Calculated properties

At the r2SCAN+rVV10 level, C$_9$H$_7$NaO$_7$ (P$\bar{1}$) shows a bulk modulus divided by modulus of rigidity of 2.24, a longitudinal wave velocity of 4.77 km s⁻¹, a S-wave velocity V$_S$ of 2.52 km s⁻¹, a mean sound speed of 2.82 km s⁻¹, a Debye temperature of 396 K and a minimum lattice contribution to the thermal conductivity of 1.2 W/mK.
At the r2SCAN+rVV10 level, TiNb$_2$Se$_6$ (titanium niobium selenide) (C2/m) (remark: metallic, and in good metals electrons carry most of the heat) shows a bulk modulus divided by modulus of rigidity of 1.46, a longitudinal wave velocity of 3.68 km s⁻¹, a S-wave velocity V$_S$ of 2.20 km s⁻¹, a mean sound speed of 2.44 km s⁻¹, a Debye temperature of 259 K and a minimum lattice contribution to the thermal conductivity of 0.57 W/mK.
According to r2SCAN+U, Sr2CoTeO6 (P21/c) has a bulk modulus divided by modulus of rigidity of 2.43, a longitudinal wave velocity of 5.99 km s⁻¹, a S-wave velocity V$_S$ of 3.09 km s⁻¹, a mean sound speed of 3.46 km s⁻¹, a Debye temperature of 442 K and a minimum lattice contribution to the thermal conductivity of 1.2 W/mK.
At the r2SCAN+rVV10 level, C32H30Ag2N4O8 (P-1) shows a bulk modulus divided by modulus of rigidity of 2.24, a longitudinal wave velocity of 4.60 km s⁻¹, a S-wave velocity V$_S$ of 2.43 km s⁻¹, a mean sound speed of 2.72 km s⁻¹, a Debye temperature of 388 K and a minimum lattice contribution to the thermal conductivity of 1.2 W/mK.